First-principles data

Q: What does PBEsol+DMFT at 600 K, paramagnetic give for MnNbOF₅·4H₂O (#4) (double counting: following, kelvin: 600)?
A: The gap in the paramagnetic DMFT spectral function is 2.6 eV, the largest long-lived local moment of the paramagnet along a single axis from dynamical mean-field theory is 4.86 μ_B and the maximum instantaneous local moment along a single axis (DMFT) is 4.87 μ_B.

Task: estimate the r2SCAN result for the (0 0 1) surface plane of lanthanum manganese rhodium silicide LaMnRhSi₂ (#119).
Answer: E_surf 1.62 J/m2

Q: What does r2SCAN give for the (1 0 1̄) surface plane of titanium carbide Ti₆C₅ (#12)?
A: The workfunction is 3.93 eV.

Q: What does r2SCAN+U give for the rubidium manganese oxide Rb₂MnO₄ (#62)?
A: The B0 is 29 GPa.

Q: What does r2SCAN+U give for the chromium oxide CrO₂ (#62)?
A: The heat of formation is -2.00 eV/atom.
Experiment gives CrO2 (P42/mnm) a formation enthalpy of -143 kcal/mol, or -2.067 eV/atom.

Q: What does r2SCAN give for the magnesium rhodium hydride Mg₂RhH₄ (#71)?
A: The heat of formation is -0.36 eV/atom.

Q: What does r2SCAN+rVV10 give for AsSeI (#14)?
A: The heat of formation is -0.18 eV/atom.

Q: What does r2SCAN give for CdSbP (#24)?
A: The mean atomic volume is 26.6 Å3/atom.